MnCo2Al [Fm-3m], +1.5% biaxial strain in the (001) plane, other dimensions held / DFT-r2SCAN / density of states within about 0.2 eV of the Fermi level 0.781 states/eV per atom / mean Fermi velocity 2.645 10⁵ m/s / spin polarisation near the Fermi level -24.89 % / largest spin moment on one atom 3.199 μB